With transition-state theory on r2SCAN+rVV10 (no better than guessing on published processes), we obtain for the initial uptake of dicarbonyl(cyclopentadienyl)cobalt with no inhibitor on clean Cu(111) vs. amorphous SiO2 with 4.1 OH/nm² (under 10 Pa of precursor) (remark: this method missed its lab check on sticking probabilities; first steps on ideal surfaces, not a film's selectivity; one patch of a glass that a learned potential made; the slab has a lower form; this approach missed its lab check on selectivity; uptake on Cu(111) may be too high; uptake on SiO2 may be too low) a log10 of the uptake rate on Cu(111) over that on SiO2 (150 °C) of 17.8.